Calculated properties

Si₀.₅Ge₀.₅(100) with every Si–Ge dimer saturated by OH (on Si) and H (on Ge), adjacent dimers in a row oppositely oriented, O atom (bonded to Si and Ge of the surface) of reacted RuO4 (split into O2Ru (on Ge and Si), O (on Si) and O (on Ge and Si)), adsorbate coverage of 0.82 per nm²
functional: PBEsol ΔSCF on r2SCAN+rVV10 geometries
remark: not checked against measurements; one random arrangement of the alloy; other products may be lower
O 1s BE shift (reference: O attached to Ru in RuO₄ vapor): -4.43 eV

sapphire (Al₂O₃), Hf(Al)-Mg(Al) associate, charge 0, atom: O with 2 Al at 1.81 to 1.91 Å, 1 Hf at 1.95 Å and 1 Mg at 2.14 Å, 2.0 Å from the defect
functional: PBEsol ΔSCF on r2SCAN geometries
remark: such values missed their lab check
binding-energy shift of the O 1s photoemission peak from its position in the defect-free material: -0.05 eV

Al₂O₃ on (0001) GaN, O atom (bonded to 2 Al at 1.75 to 1.85 Å and 1 Ga at 1.96 Å; 3.9 Å from the defect's centre; 1.1 Å into the amorphous Al2O3 from the interface at the Ga face (0001) of GaN) at an N vacancy (charge +3; 1.5 Å into the GaN from the interface at the Ga face (0001) of GaN) in a stack
functional: PBEsol ΔSCF on HSE06 geometries
remark: atoms' shifts narrowly missed their lab check; one small model of the interface; the glass has partly ordered; includes a wider rearrangement of the stack; atoms move off their sites
ΔE_B(O 1s) relative to the same atom in the defect-free system: 1.68 eV
initial-state term of ΔE_B(O 1s) relative to the same atom in the defect-free model: 1.57 eV
final-state component of the O 1s CLS vs. the same atom in the defect-free cell: 0.11 eV

o-Hf₀.₅Zr₀.₅O₂ layer with TiN(111) contacts on both sides and a surplus of 5.6 O atoms per nm², O atom (bonded to 2 Ti at 2.22 to 2.26 Å, 2 Hf at 2.26 Å and 1 La at 2.44 Å; bonded to the added La; 1.6 Å into the orthorhombic Hf0.5Zr0.5O2 from the electrode's outer plane that the polarization points towards) at La on Ti's site (0.3 Å outside the electrode's outer plane that the polarization points towards) in a stack
functional: PBEsol ΔSCF on r2SCAN geometries
remark: atoms' shifts narrowly missed their lab check; one small model of the interface; the oxide has a head-to-head domain wall
ΔE_B(O 1s) relative to the same atom in the defect-free system: -0.42 eV
initial-state term of ΔE_B(O 1s) relative to the same atom in the defect-free model: -0.31 eV
final-state component of the O 1s CLS vs. the same atom in the defect-free cell: -0.11 eV

orthorhombic HfO2(100) on amorphous SiO2, O atom (bonded to 1 H at 0.96 Å, 1 Si at 1.67 Å and 1 Hf at 2.30 Å; bonded to the added H; 0.9 Å into the amorphous SiO2 from the interface) at interstitial H (charge +1; 1.4 Å into the amorphous SiO2 from the interface) in a stack
functional: r2SCAN ΔSCF on HSE06 geometries
remark: atoms' shifts narrowly missed their lab check; one small model of the interface
ΔE_B(O 1s) relative to the same atom in the defect-free system: 3.46 eV

In-Ga-Zn oxide (amorphous, 2:3:1 metal atomic ratio), O atom (neighbours Ga at 1.90 Å (which has 3 O), In at 2.15 Å (6 O), In at 2.20 Å (5 O); 3.25 Å from the defect) at an O vacancy (charge 0; the missing O was bonded to 2 Ga and 1 Zn; nearest metals Ga at 1.6 Å, Ga at 1.7 Å, Zn at 2.7 Å, Ga at 3.4 Å and Zn at 3.5 Å)
functional: LAK ΔSCF on r2SCAN geometries
remark: not checked against measurements; a learned potential made the glass
O 1s XPS binding energy shift vs. the mean over O atoms in the defect-free film: -0.69 eV

HfO₂/Si(001), O atom (bonded to 3 Hf at 1.96 to 2.20 Å; 4.5 Å from the defect's centre; 2.2 Å into the amorphous HfO2 from the interface) at an O vacancy (charge 0; 2.7 Å into the amorphous HfO2 from the interface) in a stack
functional: HSE06 ΔSCF
remark: atoms' shifts narrowly missed their lab check; one small model of the interface
ΔE_B(O 1s) relative to the same atom in the defect-free system: 0.03 eV

amorphous In-Ga-Zn oxide (In:Ga:Zn = 5:1:6), O atom (of a hydroxyl; neighbours In at 2.18 Å (which has 5 O), In at 2.22 Å (6 O), In at 2.55 Å (6 O); H at 0.971 Å; 0.97 Å from the defect) at interstitial H (charge +1; as a hydroxyl; nearest metals In at 2.6 Å, In at 2.7 Å, In at 2.7 Å, Zn at 2.9 Å and Ga at 2.9 Å)
functional: LAK ΔSCF on r2SCAN geometries
remark: a learned potential made the glass; includes a lasting rearrangement of the glass; without the cell's charged background, about 0.2 eV higher per unit of positive charge
O 1s XPS binding energy shift vs. the mean over O atoms in the defect-free film: 1.99 eV

SiO2 on 4H-SiC(1-100), O atom (bonded to 2 Si at 1.63 to 1.64 Å with an angle of 157°; 2.2 Å from the defect's centre; 3.5 Å into the amorphous SiO2 from the interface) at an O vacancy (charge 0; 2.6 Å into the amorphous SiO2 from the interface) in a stack
functional: PBEsol ΔSCF on HSE06 geometries
remark: atoms' shifts narrowly missed their lab check; one small model of the interface
O 1s binding energy shift relative to the average inside the defect-free amorphous SiO₂: -0.27 eV
O 1s ΔBE (initial-state part, ref. mean BE inside a-SiO₂ without the defect): 0.05 eV
ΔBE(O 1s), final-state component, w.r.t. avg. BE inside defect-free a-SiO₂: -0.32 eV

amorphous indium-gallium oxide (1:5 In:Ga), O atom (of a hydroxyl; neighbours Ga at 1.88 Å (which has 5 O), Ga at 1.95 Å (4 O); H at 0.993 Å; 0.99 Å from the defect) at an O vacancy with two H 4.0 and 5.8 Å away (charge +2; as one H on metal and a hydroxyl; the missing O was bonded to 3 Ga; the metals nearest to the vacant site are Ga at 2.1 Å, Ga at 2.2 Å, Ga at 2.6 Å, Ga at 2.8 Å and Ga at 3.0 Å)
functional: r2SCAN ΔSCF
remark: a learned potential made the glass; includes a lasting rearrangement of the glass; without the cell's charged background, about 0.2 eV higher per unit of positive charge
O 1s XPS binding energy shift vs. the mean over O atoms in the defect-free film: 0.94 eV

(010)-oriented monoclinic HfO₂ between (110)-oriented molybdenum electrodes with an additional 5.6 oxygen atoms per square nanometre, O atom (bonded to 1 Ti at 1.92 Å, 1 Mo at 2.01 Å and 1 Hf at 2.05 Å; bonded to the added Ti; 1.9 Å into the monoclinic HfO2(010) from the electrode's outer plane) at Ti on Hf's site (3.2 Å into the monoclinic HfO2(010) from the electrode's outer plane) in a stack
functional: PBEsol ΔSCF on r2SCAN geometries
remark: atoms' shifts narrowly missed their lab check; one small model of the interface; the shift's zero is unsure by a few tenths of an eV
O 1s binding energy minus its mean over atoms 3 to 5.5 Å from the metal in monoclinic HfO₂(010) without the defect: -0.91 eV
O 1s core-level shift in the initial-state approximation, referenced to the average over sites 3–5.5 Å from the metal in defect-free m-HfO₂(010): -0.31 eV
final-state (screening) component of the O 1s binding-energy shift with respect to the mean peak position 3–5.5 Å from the metal in monoclinic HfO₂(010) without the defect: -0.60 eV

fluorinated monoclinic HfO2(001), with 7.6 bridging F per nm², O atom (bonded to H and C, and to Hf of the surface; donating an H bond to O) of intact adsorbed EtOH, coverage 0.95 per nm²
functional: PBEsol ΔSCF on r2SCAN+rVV10 geometries
remark: not checked against measurements; one of several forms of this termination; the surface is metastable, as it has a lower form
O 1s binding energy shift referenced to O bonded to H and C in gaseous ethanol: 0.28 eV